At the r²SCAN level, HfZrAs$_2$S$_2$ in C2, monoclinic shows an a-axis lattice constant of 6.253 angstrom, a cell parameter along the b axis of 12.42 angstrom and a lattice parameter c of 3.626 angstrom.
At the PBEsol level, Zr$_2$PtGa$_2$ in P4/mbm, tetragonal shows an a-axis lattice constant of 6.487 angstrom and a lattice parameter c of 4.146 angstrom.
According to r²SCAN, substitutional germanium on the aluminum site (site 1 of 2) in YInAl$_4$N$_6$ in Cm, monoclinic (site fraction 1/12) has an a-axis lattice constant of 5.723 angstrom, a cell parameter along the b axis of 9.983 angstrom, a lattice parameter c of 5.152 angstrom, an average distance from the dopant site to its 4 nearest neighbors of 1.864 angstrom and an atomic volume change ΔΩ/Ω$_0$ of 1.017 %.
According to r²SCAN, substitutional manganese on the niobium site in Nb$_2$C in P-3m1, trigonal (site fraction 1/18) has an a-axis lattice constant of 3.123 angstrom, a lattice parameter c of 4.960 angstrom, an average distance from the dopant site to its 3 nearest neighbors of 2.167 angstrom and an atomic volume change ΔΩ/Ω$_0$ of -1.063 %.
At the r²SCAN level, Ta$_3$Al in Pm-3n, cubic shows an a-axis lattice constant of 5.179 angstrom.
According to r²SCAN+D3(BJ), substitutional bromine on the oxygen site (site 4 of 4) in squaric acid (C$_2$HO$_2$) (site fraction 1/16) has an a-axis lattice constant of 6.209 angstrom, a cell parameter along the b axis of 5.452 angstrom, a lattice parameter c of 6.090 angstrom, a mean shortest interatomic distance from the doping site of 1.833 angstrom and an atomic volume change ΔΩ/Ω$_0$ of 9.215 %.
At the r²SCAN level, substitutional palladium on the cobalt site (next to 1 Fe, 4 Sb and 3 Sc) in ScFeCo$_2$Sb$_2$ in Pmn2$_1$, orthorhombic (site fraction 1/8) shows an a-axis lattice constant of 4.237 angstrom, a cell parameter along the b axis of 8.339 angstrom, a lattice parameter c of 5.988 angstrom, an average distance from the dopant site to its 8 nearest neighbors of 2.678 angstrom and an atomic volume change ΔΩ/Ω$_0$ of 2.118 %.
At the PBEsol level, AgCl in R3m, rhombohedral shows an a-axis lattice constant of 4.178 angstrom and a lattice parameter c of 40.48 angstrom.